Compound  Space group  System  Method  Remark  Result  experiment
rhodium vanadate  I4₁md  -  HSE06  -  calculated smallest direct gap 1.385 eV  -
Al2SeSBr2  P-1  on the lattice of Al2SeSCl2  HSE12+SOC  -  calculated band gap 4.5 eV  -
BaCaAg₂As₂  P3̄m1  -2% (112̄0) biaxial strain  BEEF-vdW  -  energy relative to the unstrained cell 5.871 meV/atom; mean in-plane stress, positive in tension -1.867 GPa  -
ordered In₀.₂₅Ga₀.₇₅Sb  Cm  -  PBEsol  -  volume 30 Å³/atom  -
ordered ZrS₁.₅Te₀.₅  Pm  -  BEEF-vdW  -  energy of formation -1.4 eV/atom  -
MgWSe₄  P2/c  -  LDA  -  density of states within about 0.4 eV of the Fermi level 0.325 states/eV per atom  -
CoCu2Ni  C2/m  -  OFR2  -  calculated band gap 0.0 eV  -
NaAgGa₂O₄  R3̄m  2:2 superlattice  HSE06  -  calculated band gap 1.3 eV  -
Cd₂ZnSeTe₂  P3m1  -  r²SCAN  -  hole mass (harmonic mean over directions) 0.238 m_e  -
PdNi₂AgSn₂  Cmmm  -  r²SCAN  without LO-TO splitting  top optical phonon 245 cm-1  -
CoPdAg₂In  P3m1  +1.6% (0001) biaxial strain  r²SCAN  -  lattice constant a 4.354 Å; lattice constant c 5.648 Å; density 8.881 g/cm³; mean distance to the nearest neighbour 2.700 Å; shortest distance from In to its first shell of neighbours 2.808 Å; longest distance from In to its first shell of neighbours 3.179 Å  -
Hf₂W  I4/mmm  -  MACE-MPA-0 (machine-learned potential)  -  volume 20 Å³/atom  -
ZrRuAuZn  I4̄m2  -  AM05  -  density of states within about 0.2 eV of the Fermi level 0.412 states/eV per atom; mean Fermi velocity 5.432 10⁵ m/s  -
Ga₂InSb₂  P3̄m1  -  HSE06  -  lowest optical phonon at the zone centre (negative if imaginary) 57.65 cm⁻¹  -
KLiGa₂S₄  I4̄  -  GAM  -  volume 24 Å³/atom  -
MgS  Pmmn  -  PBEsol  -  bulk modulus 42 GPa  MgS (Fm-3m): bulk modulus 78.9 GPa